RbCu2I3 (space group #63) by r2SCAN => high-frequency relative permittivity 4.13
ZnAu(CN)3 (space group #39) by r2SCAN => high-frequency relative permittivity 2.81, lowest Γ-point optical vibrational wavenumber -21 1/cm, highest Γ-point phonon frequency including LO–TO splitting 2285 1/cm
Sc2WO6 (space group #19) by PBEsol => high-frequency relative permittivity 5.44, lowest Γ-point optical vibrational wavenumber 61 1/cm, highest Γ-point phonon frequency including LO–TO splitting 847 1/cm, mean polar phonon frequency 171 1/cm
defect chalcopyrite HgAl2S4 by r2SCAN => high-frequency relative permittivity 5.27, lowest Γ-point optical vibrational wavenumber 61 1/cm, highest Γ-point phonon frequency including LO–TO splitting 495 1/cm, mean polar phonon frequency 89 1/cm